Computed values

Calculations on Si on In's site next to a vacancy of P in zinc-blende InP in F-43m (in its lowest form at each charge) with HSE06 yield a thermodynamic transition level ε(+1/0) relative to the valence band maximum at a hydrostatic volumetric strain of -1.5% of 0.723 eV, a thermodynamic transition level (+1/0) relative to the valence band maximum, uniaxial stress along [110] giving -1% strain, energetically preferred orientation of 0.675 eV and a thermodynamic transition level (+1/0) relative to the valence band maximum, uniaxial stress along [110] giving +1% strain, energetically preferred orientation of 0.722 eV.